Calculated properties

lithium molybdenum oxide Li$_{4}$MoO$_{5}$ in P$\bar{1}$, substitutional P on the O site (PO) (site 2 of 5), 1 of 20 replaced by r2SCAN+D3(BJ)-ATM (remark: doubtful: differences from other cells or methods may come from unequal k-meshes, smearings or other settings) → max. atomic spin moment m$_{s}$ 0.426 μB